First-principles data

- monoclinic ordered CuAlSe0.5S1.5 [C2], N(Se): r²SCAN with HSE06 band edges (remark: further charges may be stable) full width at half maximum of the emission band at 300 K for electron capture at charge 0 0.26 eV
- zinc-blende ZnSe [F-43m], Zr on Zn's site: DD-RSH-CAM (remark: further charges may be stable) emission bandwidth at 300 K for hole capture by a center of charge +1 0.34 eV
- B-Nb2O5 [C2/c], In on Nb's site: DD-RSH-CAM (remark: further charges may be stable) full width at half maximum of the emission band at 300 K for electron capture at charge -1 0.82 eV
- double perovskite calcium magnesium tungstate, F(O), on the 4e position, fractional coordinates 0.26, 0.72, 0.45: r²SCAN with HSE06 band edges (remark: further charges may be stable) emission bandwidth at 300 K for hole capture by a center of charge 0 0.72 eV
- tetragonal double perovskite Sr2GaSbO6, Fe(Ga): r²SCAN with HSE06 band edges full width at half maximum of the emission band at 300 K for electron capture at charge +1 0.68 eV
- orthorhombic NaRhZrO4 [Imma], V(Rh): r²SCAN with HSE06 band edges (remark: further charges may be stable) full width at half maximum of the emission band at 300 K for electron capture at charge -2 0.57 eV
- monoclinic SrCa5O6 [C2/m], Fe(Ca), Wyckoff position 4h (0, 0.17, 0.5): r²SCAN with HSE06 band edges emission bandwidth at 300 K for hole capture by a center of charge 0 0.63 eV
- rhombohedral ordered MgTe0.25Se0.75 [R3m], V(Te): r²SCAN+rVV10 with HSE06 band edges full width at half maximum of the emission band at 300 K for electron capture at charge +1 0.51 eV
- tetragonal LiAg2PS4 [I-42m], Cl(S): r²SCAN with HSE06 band edges full width at half maximum of the emission band at 300 K for electron capture at charge 0 0.53 eV
- rhombohedral CaY2ZrO6 [R3], Co(Zr): r²SCAN with HSE06 band edges (remark: further charges may be stable) emission bandwidth at 300 K for hole capture by a center of charge -2 0.63 eV
- hexagonal YF3 (yttrium(III) fluoride) [P63/m], Ti(Y): r²SCAN with HSE06 band edges full width at half maximum of the emission band at 300 K for electron capture at charge +1 0.85 eV
- beta-zirconium nitride bromide, Zr(i): r²SCAN+rVV10 with HSE06 band edges (remark: further charges may be stable) full width at half maximum of the emission band at 300 K for electron capture at charge +4 0.29 eV
- tetragonal KNaLaNbO5 [P4/nmm], Ba(K): r²SCAN with HSE06 band edges (remark: further charges may be stable) emission bandwidth at 300 K for hole capture by a center of charge 0 0.71 eV
- tetragonal Ga2TeSe2 [I41md], Te(Se): r²SCAN+rVV10 with HSE06 band edges emission bandwidth at 300 K for hole capture by a center of charge -2 0.36 eV
- monoclinic Tl2HfSe3 [P21/m], Tl(Se), on the 2e position, fractional coordinates 0.45, 0.25, 0.29: r²SCAN+rVV10 with HSE06 band edges (remark: further charges may be stable) full width at half maximum of the emission band at 300 K for electron capture at charge +2 0.27 eV
- rhombohedral MgAl2TiO6 [R3], F(O), 9b site (0.06, 0.7, 0.28): r²SCAN with HSE06 band edges (remark: further charges may be stable) emission bandwidth at 300 K for hole capture by a center of charge 0 0.72 eV
- monoclinic SiSe2 (silicon(IV) selenide) [P21/c], N(Se), on the 4e position, fractional coordinates 0.49, 0.19, 0.73: r²SCAN+rVV10 with HSE06 band edges (remark: further charges may be stable) full width at half maximum of the emission band at 300 K for electron capture at charge 0 0.45 eV
- monoclinic ordered ZnGeAs0.5P1.5 [C2], V(Ge): r²SCAN with HSE06 band edges (remark: further charges may be stable) emission bandwidth at 300 K for hole capture by a center of charge -2 0.32 eV
- scheelite-type lutetium vanadate, Si(V): r²SCAN with HSE06 band edges (remark: further charges may be stable) full width at half maximum of the emission band at 300 K for electron capture at charge 0 0.67 eV
- bismite (bismuth sesquioxide), Zr(Bi), on the 4e position, fractional coordinates 0.46, 0.54, 0.72: r²SCAN with HSE06 band edges (remark: further charges may be stable) emission bandwidth at 300 K for hole capture by a center of charge -1 0.65 eV
- hexagonal trilithium phosphide, Si(P): r²SCAN with HSE06 band edges emission bandwidth at 300 K for hole capture by a center of charge -1 0.29 eV
- orthorhombic Mg8B5N10I [Imma], V(I): r²SCAN with HSE06 band edges emission bandwidth at 300 K for hole capture by a center of charge 0 0.52 eV
- cubic hafnium vanadate [Pa-3], F(O), 24d site (0.06, 0.7, 0.41): r²SCAN with HSE06 band edges (remark: further charges may be stable) emission bandwidth at 300 K for hole capture by a center of charge 0 0.73 eV
- monoclinic ordered Hf0.5Zr0.5O2 [P21], F(O), position 2a, x/a = 0.43, y/b = 0.14, z/c = 0.37: HSE06 emission bandwidth at 300 K for hole capture by a center of charge 0 0.62 eV
- cubic ordered ZnSe0.25S0.75 [P-43m], S(i): r²SCAN with HSE06 band edges full width at half maximum of the emission band at 300 K for electron capture at charge +1 0.36 eV
- tetragonal ordered Mg0.8Cd0.2S [I-4m2], Li(Mg), on the 4e position, fractional coordinates 0, 0, 0.4: r²SCAN with HSE06 band edges full width at half maximum of the emission band at 300 K for electron capture at charge 0 0.53 eV
- Ca2VO4Cl [Pbcm], O on Cl's site: r²SCAN with HSE06 band edges emission bandwidth at 300 K for hole capture by a center of charge -1 0.67 eV
- rhombohedral PtS2 (platinum disulphide) [R-3m], As(S): r²SCAN+rVV10 with HSE06 band edges (remark: further charges may be stable) full width at half maximum of the emission band at 300 K for electron capture at charge 0 0.18 eV
- CuAlCl4 [P-42c], Cu vacancy: r²SCAN with HSE06 band edges (remark: further charges may be stable) full width at half maximum of the emission band at 300 K for electron capture at charge 0 0.41 eV
- Te2SO7 [Pmn21], Sn on Te's site: r²SCAN+rVV10 with HSE06 band edges (remark: further charges may be stable) emission bandwidth at 300 K for hole capture by a center of charge -2 0.71 eV
- hexagonal perovskite Ba3MgSb2O9, K(Ba), Wyckoff position 4f (1/3, 2/3, 0.09): r²SCAN with HSE06 band edges (remark: further charges may be stable) full width at half maximum of the emission band at 300 K for electron capture at charge 0 0.65 eV
- ordoñezite (zinc antimonate), W(Sb): r²SCAN with HSE06 band edges (remark: further charges may be stable) emission bandwidth at 300 K for hole capture by a center of charge 0 0.58 eV